Simulation summary

LDA run on Ti3CN2 (space group No. 164), neutral N vacancy (V_N), vs. pure elements, 24 atoms/cell (remark: doubtful: it includes the strain energy of another functional's geometry) finished: E_f = 3.5 eV
non-SCC DFTB+LJ (tight binding) run on c-BN, (110) face, 12.7 Å thick film finished: E_surf = 1.7 J/m^2
PBEsol run on MgGePAs (space group No. 160) finished: volume per atom = 24 Å^3/atom
PBEsol run on ZrMoN2 (space group P-6m2), (11-20) surface, 7.3 Å film finished: DOS within ~0.2 eV of EF = 0.609 states/eV per atom
PBE run on Ta2O5 (space group Cmmm) finished: lattice parameter a = 3.876 angstrom, unit cell dimension b = 13.14 angstrom, unit cell dimension c = 3.894 angstrom, density = 7.401 g/cc, average distance from each atom to its closest neighbor = 1.951 angstrom, shortest interatomic distance d_min = 1.917 angstrom; vs experiment: Ta2O5 (α, orthorhombic (low)): density 8.3 g/cm³
PBEsol run on Sn2Ni3Ag2 (space group No. 8) finished: DOS within ~0.2 eV of EF = 0.618 states/eV per atom
MEAM (force field) run on L11 PtCo (space group No. 166), (10-10) face, 3.9 Å thick film finished: E_surf = 2.1 J/m^2
PBEsol run on R8 Ge (space group R-3), neutral Ge vacancy (site 1 of 2), 32-atom cell, from the pure elements (remark: doubtful: it includes the strain energy of another functional's geometry) finished: E_f = 1.4 eV
SevenNet-l3i5 (machine-learned potential) run on Si4GeC3 (space group P3m1) (remark: doubtful: it relaxed to a cell whose proportions differ from the given one's by over 8%) finished: heat of formation = 0.0 eV/atom
PBE run on CoCd3Se3S (space group No. 38) finished: mean bond length at the Se site for 4-fold coordination = 2.620 angstrom
PET-MAD-S 1.6 (machine-learned potential) run on Sn2Ge2S4TeSe3, freestanding sheet finished: heat of formation = -0.3 eV/atom
rev-vdW-DF2 run on Hf2SSeTe2 (space group No. 156) finished: DOS within ~0.4 eV of EF = 0.199 states/eV per atom